Calculated properties

one H2 molecule on free-standing graphene with a divacancy whose 4 rim atoms are replaced by N by RPBE-D3(0) on r2SCAN+rVV10 geometries (remark: r2SCAN+rVV10 missed its lab check on the few such cases measured; one such state, which may not be the lowest) -> energy relative to the free gas (dissociated and chemisorbed) -2.87 eV
a-Al₂O₃ with an OH site density of 7.2 sites/nm², reaction O-H* + MoCp2H2 → O-MoH2(C5H5)* + CpH (MoCp2H2 = bis(cyclopentadienyl)dihydridomolybdenum) at a full inhibitor layer of bis(dimethylamino)dimethylsilane (bound by SiMe2(NMe2)2 + H* → SiC4H12N* + C2H7N; 1.8 per nm²), supercell area of 1.11 nm² by HSE06-D3(BJ)//r2SCAN+rVV10 (remark: not checked against measurements; one patch of a glass that a learned potential made; the slab has a lower form) -> apparent activation energy relative to the separated reactants 2.05 eV, ΔE‡ (from the adsorbed state) 2.69 eV, inhibitor-induced shift in transition-state energy (inhibited minus uninhibited surface, each at its best site) 1.40 eV, reaction energy from the separated reactants to the adsorbed products 1.28 eV, reaction energy including product desorption, relative to the separated reactants 1.32 eV
Hf-doped SrTiO₃ perovskite (1 Hf replacing Ti per 4 f.u.), P1 phase, (001) film epitaxially constrained to the SrRuO₃ lattice, pseudocubic axes a ≤ b, single domain at constant strain and 0 K by DFT-LDA (remark: the same calculation in r2SCAN+rVV10 missed its lab check; functionals give different space groups; for one orientation of the dopants; the cell is polar, so this may be a frozen ferroelectric's response; omits the quantum motion that keeps real SrTiO3 non-polar) -> smallest principal component of the static permittivity tensor 48.3, second-largest principal static dielectric constant 194, max. principal static k-value 206
HCHO* -> HCO* + H* on γ-TiAl(110) with Al termination by harmonic transition-state theory on optB88-vdW//rev-vdW-DF2 (remark: the same calculation in rev-vdW-DF2 missed its lab check on barriers) -> log10(k_f/s⁻¹) at 200 °C 5.5, log10(k_f/s⁻¹) at 300 °C 6.9, log10(k_f/s⁻¹) at 400 °C 7.8, log10 of the reverse rate constant in s⁻¹ at 300 °C, per site at unit coverages 6.1, log10 of the reactive uptake coefficient per gas-surface collision at T = 300 °C 0.0
In₂O₃ in the amorphous state, random atom, defect-free by LAK ΔSCF on r2SCAN geometries (remark: not checked against measurements; a learned potential made the glass) -> XPS binding-energy shift of O 1s from the oxygen average in the defect-free film (highest value among 32 sites) 0.78 eV, 1σ spread of the O 1s core-level binding-energy shift over 32 sites 0.34 eV, ΔE_B(O 1s) relative to the O average in the defect-free film (mean of the 13 sites coordinated to 3 In) -0.26 eV, ΔE_B(O 1s) relative to the O average in the defect-free film (mean of the 19 sites coordinated to 4 In) 0.21 eV
first transition state in the aqueous oxidation of the Ge-Sn bond of Ge(OH)3-SnH3 (a cluster model of GeSn) by peracetic acid, 3 further explicit waters, etchant at 1 mol/L, multistep oxidation; at this point: Sn-O forms and Ge-Sn breaks by ωB97M-V/SMD//B3LYP-D4 -> Wiberg bond order between the central Ge and the leaving Sn 0.52, intrinsic atomic orbital partial charge on the central germanium atom 1.05 e, leaving Sn atom charge (IAO) 0.85 e
a-InGaZnO (In:Ga:Zn = 2:1:1), In atom (bonded to 5 O at 2.05 to 2.26 Å) (the lower in coupling of 2 such), sample 3, generated by quenching, no defect introduced by LAK on r2SCAN geometries (remark: such values missed their lab check, which had only other elements; a learned potential made the glass) -> C_Q(¹¹⁵In) 174 MHz
reaction of SiH(CH₃)₃ with CH₃OH to form SiH(CH₃)₂(OCH₃) and CH₄ in the gas phase by PW6B95-D3(BJ)//ωB97X-D3(BJ) (remark: the same calculation in ωB97M-V missed its lab check on activation energies) -> activation enthalpy ΔH‡ at 298 K for the singlet pathway from isolated reactants 172.2 kJ/mol
underdense amorphous InGaZnO₄ of density 5.24 g/cm³, O atom (bonded to 3 In and 1 Zn at 2.10 to 2.29 Å), sample 3, generated by quenching, no defect introduced by LAK on r2SCAN geometries (remark: such values missed their lab check; a learned potential made the glass) -> oxygen-17 quadrupolar coupling C_Q 0.99 MHz
a-InGaZnO (In:Ga:Zn = 2:3:1), In atom (bonded to 6 O at 2.08 to 2.28 Å), sample 2, generated by quenching, no defect introduced by DFT (r2SCAN) (remark: such values missed their lab check, which had only other elements; a learned potential made the glass) -> C_Q(¹¹⁵In) 190 MHz, asymmetry parameter of the nuclear quadrupole interaction 0.32
reaction Co(tmeda)Cl2(g) + SiCl4(g) + 3 H2(g) → CoSi(s) + tmeda(g) + 6 HCl(g), tmeda: tetramethylethylenediamine by rev-vdW-DF2 (remark: this method missed its lab check, putting depositions too far uphill) -> reaction energy without zero-point or thermal corrections 2.36 eV, Gibbs free energy change at 200 °C for gaseous reactants and products each at 1 bar 0.81 eV, Gibbs free energy change at 300 °C for gaseous reactants and products each at 1 bar 0.51 eV, Gibbs free energy change at 400 °C for gaseous reactants and products each at 1 bar 0.21 eV
reaction of Zn(C₂H₅)₂ with HCl to form Zn(C₂H₅)Cl and C₂H₆ in the gas phase by r2SCAN-D4//ωB97X-D3(BJ) -> enthalpy change from reactants to products at 298 K -173.6 kJ/mol
HfSi2 (Cmcm), C on Si's site, the 4c Si site whose nearest neighbor is Si at 2.58 Å by DFT (r2SCAN) (remark: not checked against measurements) -> relative formation energy of C (most stable site = 0) under extreme Hf-rich conditions, at which a native defect forms at no energy cost 1.29 eV, relative formation energy of C (most stable site = 0) under extreme Si-rich conditions, at which a native defect forms at no energy cost 2.25 eV, ΔE_f relative to the most stable C site (midpoint chemical potentials) 1.29 eV
reaction MoO₂Cl₂(OH₂)(g) + e⁻ → MoO₂Cl₂⁻(g) + H₂O⁺(g) + e⁻ by ωB97M-V//ωB97X-D3(BJ) (remark: not checked against measurements) -> E_th (thermochemical, 0 K) 10.04 eV
gaseous IrH, name: iridium monohydride by binary-encounter-Bethe (BEB) theory on Hartree-Fock orbitals with an ωB97M-V threshold (remark: not checked against measurements; Hartree-Fock's electronic state may differ from DFT's) -> electron-impact ionization rate constant (Maxwellian EEDF, T_e = 2 eV) 4.2e-16 m³/s, electron-impact ionization rate constant (Maxwellian EEDF, T_e = 3 eV) 2.9e-15 m³/s, electron-impact ionization rate constant (Maxwellian EEDF, T_e = 5 eV) 1.5e-14 m³/s, electron-impact ionization rate constant (Maxwellian EEDF, T_e = 10 eV) 6.6e-14 m³/s
perovskite (SrTiO₃)_8 cell with Y occupying 1 and Nb occupying 1 of the Ti positions, 0 K clamped monodomain response, lowest-energy atomic arrangement found, zero-stress geometry in P1, axes a_pc ≤ b_pc ≤ c_pc by DFT (PBEsol) (remark: the same calculation in r2SCAN+rVV10 missed its lab check; the cell is polar, so this may be a frozen ferroelectric's response; omits the quantum motion that keeps real SrTiO3 non-polar) -> isotropic average of the static dielectric tensor 53.2, static k-value in the a direction 58.4, static dielectric tensor component ε_bb 56.2, static relative permittivity along the c axis 44.9
freestanding (110) film of cubic-phase CeO₂ (fluorite, space group Fm-3m) with a thickness of 8 cation layers, in-plane lattice constants optimized, areas taken before relaxation, unpassivated by r2SCAN+rVV10 (remark: not checked against measurements) -> mean effective coordination number CN_eff for cation plane 1 from the top surface and its counterpart from the bottom surface 6.0, mean effective coordination number CN_eff for cation plane 2 from the top surface and its counterpart from the bottom surface 7.9, mean effective coordination number CN_eff for cation plane 3 from the top surface and its counterpart from the bottom surface 8.0, mean effective coordination number CN_eff for cation plane 4 from the top surface and its counterpart from the bottom surface 8.0
an extra La atom in organosilicate glass (SiCOH) with two methyl groups to three Si, charge +1, mean over cells by DFT (r2SCAN) (remark: the glass is a bond-switching model) -> Bader charge of La at the start of migration 2.21 e, total magnetisation at the starting point of the migration path 0 μB, distance from La to its nearest atom at the start of migration 2.13 angstrom, strain energy of the glass in the initial state of migration 9.27 eV
gas-phase reaction MoHF4 → MoF3 + HF by ωB97M-V//PBE0-D3(BJ) (remark: not checked against measurements; the products need a change of spin) -> one-step enthalpy of the transition state relative to the reactants at 298 K 148.4 kJ/mol, ΔG‡ (298 K, 1 bar), one step 146 kJ/mol, ΔG‡ (500 K, 1 bar), one step 144 kJ/mol, ΔG‡ (700 K, 1 bar), one step 143 kJ/mol
interstitial C at the coincidence interface of Al-terminated θ-CuAl2(001) with Ti(0001), one solute per 1.08 nm² of interface, lattice-matched at 3:15 surface cells with a 15° twist, mismatch strain of 0.1% and -3.6% taken up by Ti by RPBE (remark: not checked against measurements; an idealized interface, with no sites tried inside the Ti; the partner has distorted; the interface was relaxed in a higher electronic state) -> ground-state-site segregation energy from an interstitial site in bulk CuAl₂ (negative if energetically favourable) -2.31 eV
SiF₄ adsorbed on bare θ-TaN(0001), ending in Ta, intact molecule, surface coverage 1.12 nm^-2 by rev-vdW-DF2 (remark: the same calculation in r2SCAN+rVV10 missed its lab check; the surface is metastable, as it has a lower form; at best metastable, as a reacted form is lower in r2SCAN+rVV10) -> binding energy to the surface (negative if bound) -0.94 eV
an isolated pair of neutral Cl and Cr atoms, lowest electronic state found, classical scattering by the repulsive part of the potential, by centre-of-mass energy by scalar-relativistic PBE0 (remark: not checked against measurements) -> elastic momentum-transfer cross section Q_m at 100 eV 3.15 Å², elastic momentum-transfer cross section Q_m at 300 eV 1.86 Å², elastic momentum-transfer cross section Q_m at 1000 eV 0.920 Å², elastic momentum-transfer cross section Q_m at 3000 eV 0.421 Å²
the gas-phase reaction Si(NMe2)3(NC4H8) → Si(NMe2)3 + NC4H8, NC4H8: pyrrolidino by a collision-limit estimate on ωB97M-V//PBE0-D3(BJ) (remark: not checked against measurements) -> maximum possible log10 k∞ at 200 °C, k∞ in s⁻¹ -25.1, maximum possible log10 k∞ at 300 °C, k∞ in s⁻¹ -17.1, maximum possible log10 k∞ at 400 °C, k∞ in s⁻¹ -11.4
vanadium–iridium neutral-atom pair in isolation, lowest electronic state identified by scalar-relativistic r2SCAN -> excitation energy from the lowest to the next electron configuration found at 1 Å 0.70 eV, excitation energy from the lowest to the next electron configuration found at 1.1 Å 0.17 eV, excitation energy from the lowest to the next electron configuration found at 1.3 Å 0.33 eV, excitation energy from the lowest to the next electron configuration found at 1.4 Å 0.54 eV, excitation energy from the lowest to the next electron configuration found at 1.5 Å 0.19 eV, excitation energy from the lowest to the next electron configuration found at 1.6 Å 0.22 eV
one iridium atom on an unsupported 1T-HfSe₂ monolayer with two selenium vacancies, one on each side, at the closest possible distance by r2SCAN+rVV10 (remark: not checked against measurements; the empty opening is metastable; leaving the opening costs more) -> out-of-plane migration barrier through the layer from the landing site 1.52 eV
zinc-blende GaAs (F-43m), B migration by the interstitial mechanism, path: the lowest for long-range travel, charge -1 by DFT (r2SCAN) -> migration barrier 0.92 eV
reaction of TaF₅ with SiH₂Cl₂ to form Ta(SiHCl₂)F₄ and HF in the gas phase by ωB97M-V//ωB97X-D3(BJ) -> quantum tunnelling correction factor at 100 °C from the Eckart model for the highest transition state 0.96, quantum tunnelling correction factor at 200 °C from the Eckart model for the highest transition state 0.96, quantum tunnelling correction factor at 300 °C from the Eckart model for the highest transition state 0.97, quantum tunnelling correction factor at 400 °C from the Eckart model for the highest transition state 0.97
NH on Cu(111) by optB88-vdW//rev-vdW-DF2 (remark: the same calculation in rev-vdW-DF2 missed its lab check) -> ΔE_f [NH₃(g)/H₂(g) reference] 0.66 eV
aqueous cleavage of the Si-N bond of Si(NHSiH3)2F-NHSiH3 (a cluster model of silicon nitride) by H2O2 (keeping its O-O bond), associative attack at 1 molar etchant, with 3 more water molecules included explicitly by ωB97M-V/C-PCM//B3LYP-D4 (remark: this method missed its lab check; in ωB97M-V/SMD it lies below a neighboring minimum, so is no barrier from that side) -> G_rel of the Si–O bond-forming, H-transfer transition state TS1 (25 °C, zero at separated reactants) 65.7 kJ/mol, TS2 free energy referenced to the free reactants (H-transfer step, T = 25 °C) 68.6 kJ/mol
Al(C2H5)2Cl adsorbed on Al/Ni-terminated NiAl(110) by rev-vdW-DF2 (remark: this method missed its lab check on binding energies) -> ΔG of adsorption at 200 °C and a pressure of 10 Pa, harmonic adsorbate model 0.01 eV, ΔG of adsorption at 300 °C and a pressure of 10 Pa, harmonic adsorbate model 0.28 eV, ΔG of adsorption at 400 °C and a pressure of 10 Pa, harmonic adsorbate model 0.55 eV
the gas-phase dissociation CuCl(NMe3) → CuCl + NMe3 by ωB97M-V//ωB97X-D3(BJ) (remark: not checked against measurements) -> ΔE_diss(0 K) 1.82 eV
[Bi(C₆H₅N₃)(OH)(H₂O)₆]²⁺ in aqueous solution, dodecahedral, singlet, ligand bound by 1 ring N, protonated at ring N; ligand, in any protonation state: benzotriazole by ωB97M-V/SMD//B3LYP-D4 with 12 explicit outer waters -> sum of IAO charges on the outer-shell water molecules 0.36 e